Computed values

We ran PBEsol ΔSCF on HSE06 geometries on an O atom (bonded to 1 Si at 1.60 Å and 1 Al at 1.67 Å with an angle of 140°; bonded to the added Al; 3.7 Å into the amorphous SiO2 from the interface) at a Si dangling bond (backed by three O) with Al in place of the Si (charge 0; 3.2 Å into the amorphous SiO2 from the interface) in a stack of SiO2 on Si(001) (remark: atoms' shifts narrowly missed their lab check; one small model of the interface) and found that its core-level O 1s binding-energy shift (relative to the mean line inside the amorphous SiO2 without the defect) is -0.49 eV, its initial-state part of the O 1s shift (relative to the mean line inside the amorphous SiO2 without the defect) is -0.32 eV and its final-state (screening) part of the O 1s shift (relative to the mean line inside the amorphous SiO2 without the defect) is -0.17 eV. We ran HSE06 ΔSCF on r2SCAN geometries on an O atom (neighbours Ga at 1.88 Å (which has 4 O), Ga at 1.88 Å (5 O), In at 2.20 Å (5 O); 2.26 Å from the defect) at an O vacancy (charge +2; the missing O was bonded to 2 In and 2 Ga; nearest metals In at 2.0 Å, Ga at 2.3 Å, Ga at 2.4 Å, In at 2.5 Å and In at 3.5 Å) in In-Ga-O in the amorphous phase (In:Ga at. ratio 1:2) (remark: not checked against measurements; a learned potential made the glass; without the cell's charged background, about 0.2 eV higher per unit of positive charge) and found that its core-level O 1s binding-energy shift (relative to its element's mean in the defect-free film) is 0.20 eV. When an O atom (neighbours Ga at 1.83 Å (which has 4 O), Ga at 1.85 Å (4 O); 3.94 Å from the defect) at an O vacancy holding one H (charge -1; as H on metal; the missing O was bonded to 3 Ga; nearest metals Ga at 1.4 Å, Ga at 1.7 Å, Ga at 2.1 Å, Ga at 3.1 Å and Ga at 3.5 Å) in am-Ga₂O₃ is calculated with r2SCAN ΔSCF (remark: not checked against measurements; a learned potential made the glass; metals trap two of the electrons; without the cell's charged background, about 0.2 eV higher per unit of positive charge), the core-level O 1s binding-energy shift (relative to its element's mean in the defect-free film) is -0.51 eV. We ran r2SCAN ΔSCF on HSE06 geometries on an O atom (bonded to 2 Si at 1.63 to 1.64 Å with an angle of 157°; 2.2 Å from the defect's centre; 3.5 Å into the amorphous SiO2 from the interface) at an O vacancy (charge 0; 2.6 Å into the amorphous SiO2 from the interface) in a stack of SiO2 on 4H-SiC(1-100) (remark: atoms' shifts narrowly missed their lab check; one small model of the interface) and found that its core-level O 1s binding-energy shift (relative to the same atom without the defect) is -0.21 eV. We ran PBEsol ΔSCF on HSE06 geometries on an O atom (bonded to 1 H at 0.96 Å and 3 Ga at 1.98 to 2.14 Å; bonded to the added H; 1.3 Å into the β-Ga2O3 from the interface) at interstitial H (charge +1; 0.3 Å into the β-Ga2O3 from the interface) in a stack of amorphous SiO2 on β-Ga2O3(-201) (remark: atoms' shifts narrowly missed their lab check; one small model of the interface; a lower structure may be missing) and found that its core-level O 1s binding-energy shift (relative to the mean line inside the β-Ga2O3 without the defect) is 2.02 eV, its initial-state part of the O 1s shift (relative to the mean line inside the β-Ga2O3 without the defect) is 1.29 eV and its final-state (screening) part of the O 1s shift (relative to the mean line inside the β-Ga2O3 without the defect) is 0.73 eV. When an O atom (of a hydroxyl; neighbours Zn at 2.05 Å (which has 5 O), Zn at 2.09 Å (5 O), In at 2.27 Å (6 O); H at 1.014 Å; 1.01 Å from the defect) at interstitial H (charge -1; as a hydroxyl; nearest metals Zn at 2.2 Å, In at 2.4 Å, In at 2.6 Å, Zn at 2.7 Å and Zn at 2.8 Å) in amorphous indium gallium zinc oxide with an atomic ratio of In:Ga:Zn = 2:1:3 is calculated with r2SCAN ΔSCF (remark: a learned potential made the glass; it may ionize in a larger cell; metals trap two of the electrons, and in HSE06 such forms are almost never as stable as charge +1; without the cell's charged background, about 0.2 eV higher per unit of positive charge), the core-level O 1s binding-energy shift (relative to its element's mean in the defect-free film) is 0.81 eV. We ran HSE06 ΔSCF on an O atom (bonded to 1 Si at 1.62 Å and 1 Hf at 2.02 Å with an angle of 149°; 2.5 Å from the defect's centre; 1.3 Å into the amorphous SiO2 from the interface) at an O vacancy with added 2 H (charge +2; 0.9 Å into the monoclinic HfO2 from the interface) in a stack of interface model of monoclinic HfO₂(001) on a-SiO₂ (remark: atoms' shifts narrowly missed their lab check; one small model of the interface) and found that its core-level O 1s binding-energy shift (relative to the same atom without the defect) is 0.75 eV. When an O atom (bonded to C and Hf, and to Al of the surface) of intact adsorbed Hf(OiPr)4 on non-crystalline Al₂O₃ carrying 7.2 OH per nm² of surface (adsorption density 0.45 nm⁻²) is calculated with r2SCAN ΔSCF on r2SCAN+rVV10 geometries (remark: not checked against measurements; one small patch, and a learned potential made the glass; the surface is metastable, as it has a lower form), the core-level O 1s binding-energy shift (relative to O bonded to C and Hf in gaseous Hf(OiPr)4) is -0.12 eV, the initial-state part of the O 1s shift (relative to O bonded to C and Hf in gaseous Hf(OiPr)4) is 0.38 eV and the final-state (screening) part of the O 1s shift (relative to O bonded to C and Hf in gaseous Hf(OiPr)4) is -0.50 eV. When a surface O atom (bonded to 5 La; 3.3 Å below the adsorbate-free surface's top heavy atom) beside the adsorbed product of the step O-H* + AlCl3 → O-AlCl2* + HCl on hydroxylated hexagonal La₂O₃(0001) surface at a coverage of 10.0 OH nm⁻² (adsorption density 0.83 nm⁻²) is calculated with PBEsol ΔSCF on r2SCAN+rVV10 geometries (remark: its lab check passed, but had no case like this; one of several forms of this termination; the surface is metastable, as it has a lower form; the substrate's O line converged slowly; the product may have lower forms; a little less sure, as it converged slowly), the core-level O 1s binding-energy shift (relative to the substrate's own line) is -0.47 eV. When an O atom (bonded to 3 Al at 1.72 to 2.02 Å; 2.4 Å from the defect's centre; 2.3 Å into the amorphous Al2O3 from the interface) at an O vacancy (charge 0; 3.8 Å into the amorphous Al2O3 from the interface) in a stack of Al2O3 on Si(001) is calculated with r2SCAN ΔSCF on HSE06 geometries (remark: atoms' shifts narrowly missed their lab check; one small model of the interface; includes a wider rearrangement of the stack), the core-level O 1s binding-energy shift (relative to the mean line inside the amorphous Al2O3 without the defect) is -0.98 eV. When an O atom (bonded to 3 Zn at 1.97 to 2.08 Å and 1 Hf at 2.12 Å; 2.9 Å from the defect's centre; 0.7 Å into the amorphous InGaZn4O7 from the interface) at an O vacancy (charge +2; 2.7 Å into the amorphous InGaZn4O7 from the interface) in a stack of amorphous InGaZn₄O₇ with an amorphous HfO₂ overlayer is calculated with HSE06 ΔSCF (remark: atoms' shifts narrowly missed their lab check; one small model of the interface; includes a wider rearrangement of the stack), the core-level O 1s binding-energy shift (relative to the same atom without the defect) is 0.61 eV. We ran HSE06 ΔSCF on r2SCAN geometries on an O atom (neighbours Ga at 1.90 Å (which has 4 O), Ga at 1.90 Å (4 O), In at 2.08 Å (6 O); 2.56 Å from the defect) at an O vacancy holding one H (charge -1; as H on metal; the missing O was bonded to 1 In and 2 Ga; nearest metals Ga at 1.8 Å, Ga at 2.0 Å, In at 2.4 Å, Ga at 2.8 Å and In at 3.1 Å) in In-Ga-O in the amorphous phase (In:Ga at. ratio 2:1) (remark: not checked against measurements; a learned potential made the glass; it may ionize in a larger cell; metals trap two of the electrons, and in HSE06 such forms are almost never as stable as charge +1; without the cell's charged background, about 0.2 eV higher per unit of positive charge) and found that its core-level O 1s binding-energy shift (relative to its element's mean in the defect-free film) is 0.06 eV.